HSE06 hybrid DFT gives the Al(Si)–Al(Si) pair in 4H-SiC (4H polytype, charge -1, spin 1/2, on the hexagonal site of Si and the hexagonal site of Si, about Cs symmetry, nucleus: C with 4 Si at 1.87 to 1.89 Å, 2.99 Å from the atom with the most spin, mean of 2 alike) a principal ¹³C hyperfine value (smallest in size) of -0.64 MHz, a principal ¹³C hyperfine value (middle in size) of -1.20 MHz, a principal ¹³C hyperfine value (largest in size) of 6.62 MHz and a core-polarization part of the isotropic ¹³C hyperfine coupling of -2.74 MHz.
HSE06 hybrid DFT predicts that the v(C)–Si(C) pair in cubic diamond (C) (charge +1, spin 1/2, about C2h symmetry, nucleus: C with 3 C at 1.52 to 1.54 Å and 1 Si at 1.98 Å, with the most spin, mean of 2 alike) has a principal ¹³C hyperfine value (smallest in size) of 48.1 MHz, a principal ¹³C hyperfine value (middle in size) of 49.1 MHz, a principal ¹³C hyperfine value (largest in size) of 117 MHz and a core-polarization part of the isotropic ¹³C hyperfine coupling of -25.5 MHz.
HSE06 hybrid DFT gives the C(O)–Be(Ga) pair in beta-Ga₂O₃ (charge 0, spin 1/2, on the Ga site with 4 O at a mean 1.84 Å and the O site with 3 Ga at a mean 1.87 Å, about C1 symmetry, nucleus: C with 1 O at 1.47 Å and 2 Ga at 1.96 to 1.99 Å, part of the defect and with the most spin) (remark: this charge is never the stable one) a principal ¹³C hyperfine value (smallest in size) of 40.2 MHz, a principal ¹³C hyperfine value (middle in size) of 46.1 MHz, a principal ¹³C hyperfine value (largest in size) of 255 MHz and a core-polarization part of the isotropic ¹³C hyperfine coupling of -80.5 MHz.
HSE06 hybrid DFT gives the v(P)–C(P) pair in InP (charge +1, spin 1/2, about Cs symmetry, nucleus: C with 4 In at 2.17 to 2.26 Å, part of the defect, 6.62 Å from the atom with the most spin) (remark: this charge is never the stable one) a principal ¹³C hyperfine value (smallest in size) of -0.21 MHz, a principal ¹³C hyperfine value (middle in size) of -0.38 MHz, a principal ¹³C hyperfine value (largest in size) of 1.71 MHz and a core-polarization part of the isotropic ¹³C hyperfine coupling of -0.58 MHz.
HSE06 hybrid DFT gives the C(O)–C(Al) pair in corundum (Al₂O₃) (charge 0, spin 1/2, about C1 symmetry, nucleus: C with 1 C at 1.34 Å and 2 O at 1.36 to 1.37 Å, part of the defect, 1.34 Å from the atom with the most spin) a principal ¹³C hyperfine value (smallest in size) of -32.6 MHz, a principal ¹³C hyperfine value (middle in size) of -35.7 MHz, a principal ¹³C hyperfine value (largest in size) of -47.2 MHz and a core-polarization part of the isotropic ¹³C hyperfine coupling of 3.30 MHz.